Simulation summary

wurtzite gallium mononitride [P6₃mc], Fe substituting for Ga paired with the N vacancy (Fe_Ga–V_N), net magnetization 4 μB (q = +2), 5 μB (q = +1) by r²SCAN (remark: such values missed their lab check) → effective phonon energy (charge +2, along the +2/+1 configuration coordinate) 16 meV, relaxation energy (charge +1, from the geometry of charge +2) 0.86 eV, Huang Rhys factor (charge +1, from the geometry of charge +2) 36, effective phonon energy (charge +1, along the +2/+1 configuration coordinate) 21 meV, emission width at 0 K (electron capture at charge +2) 0.38 eV
alpha-Al2O3 [R-3c], V on Al's site, neutral, 2 unpaired electrons, 1e20 defects/cm³, averaged over directions by HSE06 (partly with r²SCAN force constants) + T-matrix and Boltzmann transport (remark: the same calculation in r2SCAN missed its lab check; leaves out scattering by the defect's spin or reorientation) → lattice thermal conductivity at 200 K 63.3 W/(m K), lattice thermal conductivity at 400 K 24.3 W/(m K), lattice thermal conductivity at 600 K 15.7 W/(m K)
platinum (Pt) [Fm3̄m], loosely packed step along the [112̄] direction on the (111) facet, no reconstruction, monolayer-high, from the (132) vicinal surface with 5.5 Å wide terraces by GGA-PBEsol (remark: the same calculation in r2SCAN+rVV10 missed its lab check) → step formation energy per period 896 meV, step formation energy per length 186.9 meV/Å
gas-phase ligand exchange CrO₂Cl₂ + (CH₃)₂NNH₂ → CrO₂(CH₃N(CH₃)NH)Cl + HCl by CCSD(T)//ωB97X-D3(BJ) (remark: the same calculation in ωB97M-V missed its lab check on transition metals' reaction enthalpies) → reaction enthalpy at 298 K -67.6 kJ/mol
gaseous Zn(OH)2, name: dihydroxozinc by binary-encounter-Bethe (BEB) theory on G0W0 levels//ωB97X-D3(BJ) (remark: not checked against measurements) → electron-impact ionization rate coefficient (Maxwellian electrons, kT = 2 eV) 9.7e-17 m³/s, electron-impact ionization rate coefficient (Maxwellian electrons, kT = 3 eV) 9.5e-16 m³/s, electron-impact ionization rate coefficient (Maxwellian electrons, kT = 5 eV) 7e-15 m³/s, electron-impact ionization rate coefficient (Maxwellian electrons, kT = 10 eV) 4e-14 m³/s
zinc-blende SiGe [F4̄3m], Cd substituting for Si (Cd_Si), an ordered alloy, charge 0, spin 1, about C3v symmetry, nucleus: Si with 4 Ge at 2.38 to 2.41 Å, 2.38 Å from the atom with the most spin, mean of 6 alike by DD-PBE0 on HSE06 geometries (remark: the ground state is unsure; probably depends on the cell's size; the isotropic part lacks core polarization) → isotropic ²⁹Si hyperfine coupling a -0.37 MHz, axial ²⁹Si hyperfine coupling b (A∥ = a + 2b) -1.83 MHz
cubic yttrium sesquioxide, Hf substituting for Y paired with the O vacancy (Hf_Y–V_O), charge 0, spin 1/2, on the Y site with 6 O at a mean 2.28 Å, about C1 symmetry, nucleus: Y with 5 O at 2.24 to 2.35 Å, with the most spin by DD-PBE0 on HSE06 geometries (remark: hardly checked against measurements for such a metal; the orbital term is left out, and may be large; the isotropic part lacks core polarization) → isotropic ⁸⁹Y hyperfine coupling a -25.6 MHz, axial ⁸⁹Y hyperfine coupling b (A∥ = a + 2b) -4.23 MHz
hexagonal germanium(IV) oxide, F substituting for O paired with F substituting for O (F_O–F_O), charge +1, spin 1/2, about C1 symmetry, nucleus: O with 2 Ge at 1.73 to 1.74 Å, 1.73 Å from the atom with the most spin by HSE (remark: this charge is never the stable one) → isotropic ¹⁷O hyperfine coupling a -136 MHz, axial ¹⁷O hyperfine coupling b (A∥ = a + 2b) -10.4 MHz, quadrupole coupling eQVzz/h of ¹⁷O -9.04 MHz, field-gradient asymmetry η 0.07, net spin on the atom (in its Voronoi cell) 0.068 electrons, net s spin on the atom (in its PAW sphere) 0.015 electrons
AlH₂I(a) → AlH₂(a) + I(a) on the Al-terminated (100) face of NiAl by optB88-vdW//rev-vdW-DF2 (remark: this method puts whole depositions too far uphill) → reaction energy (each species adsorbed separately) -0.33 eV
I in place of one Ni atom 3.4 Å below the ferromagnetic Ni(100) surface by BEEF-vdW on rescaled rev-vdW-DF2 geometries (remark: the same calculation in rev-vdW-DF2 missed its lab check on pure metals) → substitution energy (I taken from gaseous HI minus ½ H2, Ni returned to ferromagnetic solid Ni) 2.24 eV, segregation energy (from the like site 5.2 Å deep, negative if this site is favored) 0.01 eV
the reactant complex of the gas-phase abstraction Ir(EtCp)(CO)2 + O → Ir(cyclo[C(CH2CH2)CHCHCHCH])(CO)2 + OH, triplet by ωB97X-D3(BJ) → entropy at 298 K and 1 bar relative to the separated reactants -117.2 J/(mol K), Ir-O distance (additional bond between the two reactants) 2.37 Å, Ir-O Mayer bond order (additional bond between the two reactants) 0.47, total Hirshfeld charge on the first reactant's atoms 0.29 e, net spin population on the first reactant's atoms 0.58
extra oxygen atom in an interstitial position near the boundary between Al₂O₃ (amorphous) and MoS₂ (monolayer), interface 1, 2.1 Å into a-Al₂O₃, bonds to 1 Al + 1 O (q = +2) and to 2 Al + 1 H (q = -2) by r²SCAN+rVV10 (remark: one site in one model; a metastable level in HSE06; the defect moves or rebonds away from this site; the same calculation in HSE06 missed its lab check) → transition level above valence band of monolayer MoS2 (0/-1) 1.05 eV